Computed values

compound	functional	log₁₀ of the island density N in cm⁻²	exposed seed area fraction after 1 ML of deposition [%]
Au/Pd(100) grown at −2% strain, 330 K and 0.5 ML s⁻¹	PBE barriers and bonds in kinetic Monte Carlo	12.68	4.95